First-principles data

r²SCAN predicts that interstitial Ta in zinc-blende GaAs in F-43m (charge +2, 3 unpaired electrons) has an on-site force constant of Ta (in any direction) of 8.6 eV/Å².